First-principles data

[revTPSS] FeIr₅ (C2/m): mass density = 20.67 g/cm³, Fermi-level density of states = 0.85 per eV per atom
[GGA-PBEsol] LaScGe (I4/mmm): mass density = 5.72 g/cm³, decomposition energy ΔE_d (compound minus competing phases) = 9 meV per atom, Fermi-level density of states = 1.35 per eV per atom
[r²SCAN] MS2-LiB (P63/mmc): mass density = 1.29 g/cm³, cohesive energy = 4.08 eV per atom, Fermi-level density of states = 0.149 per eV per atom
[rev-vdW-DF2] Ca₂Bi₂Te₅ (P3̄m1): mass density = 6.22 g/cm³, decomposition energy ΔE_d (compound minus competing phases) = 18 meV per atom
[r2SCAN+rVV10] Sc₆GeSe₅ (C2/m): mass density = 5.02 g/cm³, decomposition energy ΔE_d (compound minus competing phases) = 1 meV per atom, cohesive energy = 5.32 eV per atom, Fermi-level density of states = 0.50 per eV per atom
[r²SCAN] Sc2NiSi (Amm2): mass density = 4.20 g/cm³, decomposition energy ΔE_d (compound minus competing phases) = 55 meV per atom, cohesive energy = 5.03 eV per atom, Fermi-level density of states = 0.52 per eV per atom
[r²SCAN] YPd₄In₆ (P6̄m2), without spin polarization: mass density = 8.86 g/cm³, cohesive energy = 3.74 eV per atom, Fermi-level density of states = 0.374 per eV per atom
[r²SCAN] Rh₂Pt₅ (C2/m): mass density = 18.76 g/cm³, decomposition energy ΔE_d (compound minus competing phases) = 4 meV per atom, cohesive energy = 5.61 eV per atom, Fermi-level density of states = 1.23 per eV per atom